First-principles data

formula, space group, functional, remark, bulk over shear modulus, longitudinal sound speed [km/s], transverse sound speed [km/s], mean sound speed [km/s], Debye temperature [K], minimum lattice thermal conductivity [W/(m K)]
Ba2AuGa3, Fmmm, DFT (r2SCAN), "metallic, and in good metals electrons carry most of the heat", 2.20, 3.28, 1.75, 1.95, 190, 0.40
TiVGaC, P-3m1, DFT (r2SCAN), "metallic, and in good metals electrons carry most of the heat", 1.31, 7.59, 4.67, 5.15, 658, 1.7
SrSi2O5, Cmce, DFT (r2SCAN), -, 1.67, 7.40, 4.27, 4.74, 649, 1.9
Y2NiIr3P4, P-4m2, DFT (r2SCAN), "metallic, and in good metals electrons carry most of the heat", 3.50, 5.10, 2.32, 2.61, 310, 0.86
Mg2AgZn3, R-3m, DFT (r2SCAN), "metallic, and in good metals electrons carry most of the heat", 1.57, 5.03, 2.95, 3.27, 381, 0.93
NaNbS6, Cc, DFT (r2SCAN), -, 1.99, 3.65, 2.00, 2.23, 238, 0.55
V4NiRh4, I4/mmm, DFT (r2SCAN), "metallic, and in good metals electrons carry most of the heat", 2.90, 5.80, 2.82, 3.17, 399, 1.1
Ba2Ni2Sn2N, C2/m, DFT (r2SCAN), "metallic, and in good metals electrons carry most of the heat", 2.11, 3.52, 1.90, 2.12, 217, 0.48
Y6In5Ga, Cmmm, DFT (r2SCAN), "metallic, and in good metals electrons carry most of the heat", 2.60, 3.86, 1.95, 2.19, 220, 0.49
HfTi4Mn5, P4/mmm, DFT (r2SCAN), "metallic, and in good metals electrons carry most of the heat", 1.58, 4.46, 2.61, 2.89, 349, 0.89
Sr5N2Se2, C2/m, r²SCAN+rVV10, -, 2.09, 4.28, 2.31, 2.58, 259, 0.56
Sr2PtGa3, Pmm2, DFT (r2SCAN), "metallic, and in good metals electrons carry most of the heat", 2.15, 3.63, 1.94, 2.17, 221, 0.49